First-principles data

BaInGaO4 (No. 74) by r2SCAN (remark: doubtful: the cell and its end members may not have kept one structure) => enthalpy of mixing ΔH_mix from the Fd-3m end members BaIn2O4 and BaGa2O4 -0.363 meV atom⁻¹